When HfVSe2Te2 in Pm is calculated with PBE+D3(BJ), the density of states within about 0.2 eV of the Fermi level is 0.475 states/eV per atom, the spin polarisation near the Fermi level is 59.50 % and the largest spin moment on one atom is 1.396 μB.
We ran PBE on the (100) surface of Hf3ZrN4 in Imm2 (7.9 Å film) and found that its density of states within about 0.2 eV of the Fermi level is 0.575 states/eV per atom.
We ran PBE on a (100) slab of LaNi2Si2 (~8 Å thick, indexed on the ordered crystal's axes, outermost La replaced by Y) and found that its density of states within about 0.2 eV of the Fermi level is 0.702 states/eV per atom.
When a (010)-oriented surface of NbMnP in No. 62 (thickness t = 7.1 Å) is calculated with r2SCAN, the density of states within about 0.2 eV of the Fermi level is 0.719 states/eV per atom, the spin polarisation near the Fermi level is -8.09 % and the largest spin moment on one atom is 3.498 μB.
When a (100)-oriented surface of FeCoPd in No. 107 (thickness t = 7.2 Å) is calculated with PBEsol, the density of states within about 0.2 eV of the Fermi level is 0.905 states/eV per atom, the spin polarisation near the Fermi level is -66.44 % and the largest spin moment on one atom is 3.069 μB.
When a (110)-oriented surface of FeCoNi2 in No. 47 (thickness t = 4.0 Å) is calculated with PBEsol, the density of states within about 0.2 eV of the Fermi level is 1.048 states/eV per atom, the spin polarisation near the Fermi level is -64.04 % and the largest spin moment on one atom is 2.753 μB.
When a (110)-oriented surface of LiIn in No. 221 (thickness t = 14.2 Å) is calculated with r2SCAN+D4, the density of states within about 0.2 eV of the Fermi level is 0.265 states/eV per atom.
When the (001) surface of Co2Cu3 in Immm (6.3 Å film) is calculated with PBEsol, the density of states within about 0.2 eV of the Fermi level is 1.421 states/eV per atom, the spin polarisation near the Fermi level is -77.51 % and the largest spin moment on one atom is 1.763 μB.
We ran PBEsol on a (0001)-oriented surface of MnCo2 in No. 164 (thickness t = 11.9 Å) (remark: doubtful) and found that its density of states within about 0.2 eV of the Fermi level is 1.631 states/eV per atom.
We ran PBE+D3(BJ) on an isolated sheet of ordered Hf0.5Zr0.5Se1.5Te0.5 in No. 6 (thickness of 3 layers) (remark: doubtful) and found that its density of states within about 0.2 eV of the Fermi level is 0.129 states/eV per atom.
When a (100)-oriented surface of Ta2W in No. 69 (thickness t = 9.7 Å) is calculated with PBEsol, the density of states within about 0.2 eV of the Fermi level is 1.200 states/eV per atom.
When VSnS4 in No. 10 is calculated with r2SCAN, the density of states within about 0.2 eV of the Fermi level is 0.458 states/eV per atom, the spin polarisation near the Fermi level is 73.29 % and the largest spin moment on one atom is 1.096 μB.
When a (11-20)-oriented surface of BaSi2 in No. 191 (thickness t = 8.2 Å) is calculated with r2SCAN, the density of states within about 0.2 eV of the Fermi level is 0.278 states/eV per atom.
When a (100)-oriented surface of PtNiSi2 in No. 31 (thickness t = 5.2 Å) is calculated with LDA, the density of states within about 0.2 eV of the Fermi level is 0.446 states/eV per atom.
We ran optB88-vdW on the (100) surface of HfTiSi2 in Pmn21 (7.4 Å film) and found that its density of states within about 0.2 eV of the Fermi level is 0.623 states/eV per atom.
When a (010)-oriented surface of NbMo in No. 65 (thickness t = 4.5 Å) is calculated with PBEsol, the density of states within about 0.2 eV of the Fermi level is 1.290 states/eV per atom.